Bi5SbTe9, sheet, -0.5% biaxial strain in its plane by PBEsol+D3(BJ) → calculated bandgap 0.96 eV